Computed values

Pt2Cu5Zn (Pbam) by r2SCAN meta-GGA => mean Bader charge on platinum atoms -0.75 e, mean Bader charge on copper atoms 0.20 e, mean Bader charge on zinc atoms 0.51 e
ScAuZn4 (P6/mmm, No. 191) by r2SCAN meta-GGA => reflectance trough wavelength 520 nm, reflectance at the dip 51 %
Mg3Ir4Al (P4/mmm) by r2SCAN meta-GGA => volume-normalised absorption cross-section of a small spherical particle in water over 400–700 nm 24 μm²/μm³, volume-normalised absorption cross-section of a small spherical particle in water over 700–1350 nm 5.1 μm²/μm³
CaNi5 (P6/mmm, No. 191) by r2SCAN meta-GGA => avg. Bader vol. (Ca) 12.2 Å³, avg. Bader vol. (Ni) 13.6 Å³
BiRu2O7 (I212121, No. 24) by r2SCAN meta-GGA => Fermi-level density of states 0.17 per eV per atom
KCa2TcN4 (Pmn21, No. 31) by r2SCAN shifted to the HSE06 gap => direct-transition absorption onset at α = 1 × 10⁴ cm⁻¹ 3.49 eV, calculated offset of the absorption onset above the band gap 0.14 eV, direct-transition absorption onset at α = 10 × 10⁴ cm⁻¹ 3.57 eV, α at 589 nm (direct transitions only) 0.00 per μm, photovoltaic efficiency limit of a 0.5 μm film from direct optical transitions 1.2 %
Ta7Ru6B8 (P6/m, No. 175) by r2SCAN meta-GGA => E_form -0.7 eV atom⁻¹
KSrCu2Cl6 (P-1, No. 2) by r2SCAN+U+rVV10 => calculated band gap of the insulating spin channel 4.79 eV
Ruddlesden-Popper Ca2MnO4 (I41/acd, No. 142) by HSE06 hybrid DFT => calculated minimum vertical gap between the valence and conduction bands 2.72 eV
ScNi8 (I4/mmm) by r2SCAN meta-GGA => volume-normalised absorption cross-section of a small spherical particle in water over 400–700 nm 14 μm²/μm³, volume-normalised absorption cross-section of a small spherical particle in water over 700–1350 nm 4.2 μm²/μm³
RhPd3Ge4 (Pm) by r2SCAN meta-GGA => Ge 4p electron count per atom (filled states) 2.6, occupied Ge 4p band center relative to the Fermi level -3.90 eV
MgIr4B3 (Pmmm, No. 47) by r2SCAN meta-GGA => total DOS at the Fermi energy calculated with SOC 0.28 per eV per atom, E_coh with spin-orbit coupling 6.10 eV atom⁻¹